Simulation summary

Formula  Symmetry  Functional  X-ray linear dichroism (XLD) at the oxygen K edge [Mb]  BSE depth of the lowest-energy O K-edge XAS peak below the CBM [eV]
(HF)2(CO2)  Cm  BSE on r2SCAN  9.455  6.3
K3N2O4I  Cm  BSE on r2SCAN  8.849  6.4